r2SCAN+rVV10 gives a substrate-free ZrO₂ film with a thickness of 8 cation layers, cut parallel to the (101) plane of the polar Pca21 crystal (polar axis c, with 1 NH3 taken up on each face per 37 Å² cell) (remark: not checked against measurements; it may have no barrier to the lower form; only metastable) an effective coordination number (ECoN) of cation layer 7 from the positive polar face of 6.3 and an effective coordination number (ECoN) of cation layer 8 from the positive polar face of 5.4.
r2SCAN+rVV10 predicts that a substrate-free Hf₀.₅Zr₀.₅O₂ film with a thickness of 7 cation layers, cut parallel to the (101) plane of the polar Pca21 crystal (polar axis c, Hf and Zr in alternate planes, bare) (remark: not checked against measurements) has an effective coordination number (ECoN) of cation layer 7 from the positive polar face of 4.8.